* Ti2W5 (space group C2/m, No. 12), -0.8% uniaxial strain along [010]: EAM (force field) total energy per atom referenced to zero strain 0.940 meV per atom, uniaxial stress (tension positive) -2.313 GPa
* Al2InGa5As7Sb (space group Pm, No. 6), +1% uniaxial strain along [001]: r2SCAN total energy per atom referenced to zero strain 0.822 meV per atom, uniaxial stress (tension positive) 1.136 GPa
* Ta3Nb2CrC6 (space group P3m1, No. 156), -3% uniaxial strain along [1-100]: PET-OMat-S (machine-learned potential) total energy per atom referenced to zero strain 12.20 meV per atom, uniaxial stress (tension positive) -12.11 GPa
* trigonal K2GeF6, -1.2% biaxial strain in the (0001) plane: vdW-DF-cx total energy per atom referenced to zero strain 1.028 meV per atom, mean in-plane normal stress in the tension-positive convention -0.970 GPa
* alpha-As2Te3 (space group C2/m, No. 12), -2.4% biaxial strain in the (100) plane: PET-OMat-S+D3(BJ) (machine-learned potential) total energy per atom referenced to zero strain 6.670 meV per atom, mean in-plane normal stress in the tension-positive convention -1.657 GPa
* CrO (space group P4_2/mmc, No. 131), -0.8% biaxial strain in the (001) plane: MACE-MPA-0 (machine-learned potential) (remark: doubtful: it relaxed to a cell whose proportions differ from the given one's by over 8%) total energy per atom referenced to zero strain 1.109 meV per atom, mean in-plane normal stress in the tension-positive convention -1.720 GPa
* Ba3CaAg4Se2Te2F4 (space group I4mm, No. 107), +0.8% biaxial strain in the (001) plane: SCAN+rVV10 total energy per atom referenced to zero strain 0.458 meV per atom, mean in-plane normal stress in the tension-positive convention 0.485 GPa
* CuHg2InS4 (space group Cm, No. 8), -2.4% biaxial strain in the (100) plane: r2SCAN total energy per atom referenced to zero strain 8.859 meV per atom, mean in-plane normal stress in the tension-positive convention -2.460 GPa
* MnAl6 (space group Cmcm, No. 63), -2.25% uniaxial strain along [001], other dimensions held: PET-OMAD-S (machine-learned potential) total energy per atom referenced to zero strain 4.205 meV per atom, uniaxial stress (tension positive) -4.162 GPa
* wurtzite InSb (space group P6_3mc, No. 186), -1.2% uniaxial strain along [0001]: MS-PBEl total energy per atom referenced to zero strain 0.960 meV per atom, uniaxial stress (tension positive) -0.684 GPa
* SrSn3Ti4O12 (space group Amm2, No. 38), -0.5% uniaxial strain along [010]: PBEsol total energy per atom referenced to zero strain 0.117 meV per atom, uniaxial stress (tension positive) -0.631 GPa
* Cs2RbRhO6 (space group Fm-3m), +2% biaxial strain in the (001) plane, other dimensions held: SevenNet-0 (machine-learned potential) total energy per atom referenced to zero strain 2.600 meV per atom, mean in-plane normal stress in the tension-positive convention 0.901 GPa
* cubic CsPbCl3 (space group Pm-3m, No. 221), +3% uniaxial strain along [110], other dimensions held: r2SCAN total energy per atom referenced to zero strain 3.261 meV per atom, uniaxial stress (tension positive) 1.081 GPa
* NbW2Mo3Co7 (space group R3m, No. 160), -3.6% biaxial strain in the (0001) plane: PET-OMat-S (machine-learned potential) total energy per atom referenced to zero strain 56.32 meV per atom, mean in-plane normal stress in the tension-positive convention -21.02 GPa
* BiAs2InSe2Te4 (space group Pm, No. 6), -3% biaxial strain in the (001) plane: r2SCAN+rVV10 total energy per atom referenced to zero strain 13.56 meV per atom, mean in-plane normal stress in the tension-positive convention -2.541 GPa
* Sc6WO12 (space group R-3, No. 148), +1% uniaxial strain along [1-100]: MACE-MPA-0 (machine-learned potential) total energy per atom referenced to zero strain 0.644 meV per atom, uniaxial stress (tension positive) 1.764 GPa
* PtNi4Al5 (space group P4/m, No. 83), -3% biaxial strain in the (001) plane: EAM (force field) (remark: doubtful: it relaxed to a cell whose proportions differ from the given one's by over 8%) total energy per atom referenced to zero strain 2.066 meV per atom, mean in-plane normal stress in the tension-positive convention -0.679 GPa
* RbFeCl3 (space group Pm-3m, No. 221), -0.75% uniaxial strain along [001]: PET-OMat-S (machine-learned potential) total energy per atom referenced to zero strain 0.131 meV per atom, uniaxial stress (tension positive) -0.231 GPa
* Hf2Ti2In (space group Pmmm), +2% biaxial strain in the (001) plane, other dimensions held: r2SCAN (remark: doubtful) total energy per atom referenced to zero strain 11.28 meV per atom
* GaAl3AsSb3 (space group P3m1, No. 156), -1% biaxial strain in the (10-10) plane: r2SCAN total energy per atom referenced to zero strain 2.223 meV per atom, mean in-plane normal stress in the tension-positive convention -1.257 GPa
* RuRh2In3 (space group I4/mmm), +1.5% biaxial strain in the (001) plane: PET-MAD-S 1.6 (machine-learned potential) total energy per atom referenced to zero strain 5.715 meV per atom, mean in-plane normal stress in the tension-positive convention 3.721 GPa
* YSc2AlN4 (space group C2/m, No. 12), -1% biaxial strain in the (010) plane: PBEsol total energy per atom referenced to zero strain 3.255 meV per atom, mean in-plane normal stress in the tension-positive convention -4.497 GPa
* kesterite Cu2ZnSnSe4, -1% uniaxial strain along [100]: r2SCAN total energy per atom referenced to zero strain 0.356 meV per atom, uniaxial stress (tension positive) -0.461 GPa
* MgCd2Zn4Te7 (space group R3m, No. 160), +1.5% biaxial strain in the (0001) plane: MACE-MPA-0 (machine-learned potential) total energy per atom referenced to zero strain 3.418 meV per atom, mean in-plane normal stress in the tension-positive convention 1.099 GPa